Within r²SCAN, a defect pair of a substitutional Y impurity at the Hf site and a substitutional La impurity at the Hf site in monoclinic HfO2 (P21/c, monoclinic) (remark: the host may rearrange around La_Hf–Y_Hf(0)) is found to have a trap level Et − Ev (2-/0) of 0.33 eV.